r²SCAN predicts that an O vacancy with added 2 H near the interface of amorphous Al2O3 on β-Ga2O3(-201) (1.1 Å into the a-Al2O3 from interface 1) (remark: one site in one model; includes a wider rearrangement of the stack; not checked against measurements) has a binding energy (positive if bound) relative to 2 separate atoms of interstitial H 5.3 Å into the amorphous Al2O3 (Fermi level at the CBM of β-Ga2O3) of -0.16 eV.